Compound; Symmetry; Method; Remark; Density of states within about 0.4 eV of the Fermi level [states/eV per atom]
orthorhombic Mo2ReS8V; #25; SCAN; -; 0.392
cubic Laves phase Cr2Nb; -; r2SCAN; doubtful; 0.931